DFT results

HSE06@PBE run on trigonal ordered InTe0.25Se0.5S0.25 (P3m1, no. 156) finished: theoretical band gap = 0.86 eV
PET-MAD-S 1.6 (machine-learned potential) run on tetragonal Cr1 O6 W1 (P4/mmm, no. 123) (remark: without LO-TO splitting) finished: highest optical phonon frequency at Γ = 855 1/cm